Task: estimate the DFT-r2SCAN result for tetragonal Ru₂Ta₃ (#123).
Answer: unscreened free-carrier plasma energy ħω_p 4.17 eV, solar energy absorption of an opaque layer 40 %, luminous transmittance T_lum for a 10 nm thin film 21 % and average interband contribution to Im(ε) in the 800–2500 nm range 47

Task: estimate the DFT-r2SCAN result for orthorhombic NbHfB₂ (#38).
Answer: unscreened free-carrier plasma energy ħω_p 4.86 eV, lowest principal unscreened plasma frequency 3.44 eV, energy of the lowest plasmon mode 21.42 eV, solar energy absorption of an opaque layer 48 %, luminous transmittance T_lum for a 10 nm thin film 26 % and hyperbolic bandwidth 0.15 eV

Q: What does DFT-r2SCAN give for Ti2Ni2Ga (Immm)?
A: The unscreened free-carrier plasma energy ħω_p is 3.78 eV, the lowest principal unscreened plasma frequency is 2.87 eV, the energy of the lowest plasmon mode is 15.26 eV, the solar energy absorption of an opaque layer is 42 %, the luminous transmittance T_lum for a 10 nm thin film is 22 % and the hyperbolic bandwidth is 0.00 eV.

Q: What does DFT-r2SCAN give for tetragonal Au₂Zr₃ (#123)?
A: The unscreened free-carrier plasma energy ħω_p is 4.07 eV, the lowest principal unscreened plasma frequency is 3.21 eV, the energy of the lowest plasmon mode is 13.31 eV, the plasmonic FOM (−Re ε/Im ε) at 633 nm is 0.42, the solar energy absorption of an opaque layer is 36 % and the luminous transmittance T_lum for a 10 nm thin film is 29 %.